Calculated properties

[DFT-PBEsol] ilmenite SnCdO₃, at a pressure of 3 GPa: volume = 13 Å³/atom
[PET-OMAD-S (machine-learned potential)] Fe2P-type Pd₂Ge, -1.5% (0001) biaxial strain: volume = 15 Å³/atom